Compound & Case & Method & Remark & Water coverage [H2O per nm²] \\
\hline
(001) surface of non-polar orthorhombic (Pbcn) ZrO2 & with water at a chemical potential of -1.5 eV from a free molecule's energy at 0 K, lowest termination found & r²SCAN+rVV10 & not checked against measurements; the Pbcn crystal isn't quite a minimum & 7.1 \\